2H delafossite copper(I) gallium oxide
functional: r2SCAN
elongation of the equilibrium crystal habit: 2.15
Wulff shape flatness: 1
percentage area of the main crystallographic form in the equilibrium habit: 70 %
⟨γ⟩_Wulff: 1.134 J m-2
formation energy of a 5 nm nanoparticle: -1.402 eV atom⁻¹
sphericity of the equilibrium crystal shape: 0.86

Y2BiO2 (I4/mmm)
functional: r2SCAN
elongation of the equilibrium crystal habit: 1
Wulff shape flatness: 1.02
percentage area of the main crystallographic form in the equilibrium habit: 42 %
⟨γ⟩_Wulff: 0.866 J m-2
formation energy of a 5 nm nanoparticle: -2.801 eV atom⁻¹
sphericity of the equilibrium crystal shape: 0.92

MgTiN2 (R-3m)
functional: r2SCAN
elongation of the equilibrium crystal habit: 1.01
Wulff shape flatness: 1
percentage area of the main crystallographic form in the equilibrium habit: 100 %
⟨γ⟩_Wulff: 1.21 J m-2
formation energy of a 5 nm nanoparticle: -1.455 eV atom⁻¹
sphericity of the equilibrium crystal shape: 0.81

Sr5Ge2Bi (I4/mcm)
functional: r2SCAN+rVV10
elongation of the equilibrium crystal habit: 1
Wulff shape flatness: 1.105
⟨γ⟩_Wulff: 0.73 J m-2
formation energy of a 5 nm nanoparticle: -0.655 eV atom⁻¹
sphericity of the equilibrium crystal shape: 0.96